Computed values

[DFT (r2SCAN)] Ca3C3Br2 (Cmcm, #63): shear modulus = 27 GPa, Young's modulus = 71 GPa
[the relaxation of a second structure type (r2SCAN)] In2SiTe (I-42d, #122): calculated change of the functional's gap to the α-NaFeO2-type form = -0.79 eV, change of volume to the α-NaFeO2-type form = -19.8 %
[DFT (r2SCAN)] CrMnSi2(011) (P2_1, #4): surface energy = 2.01 J/m2
[DFT (r2SCAN)] GdNiSi2 (Cmcm, #63): volume = 16.4 Å³/atom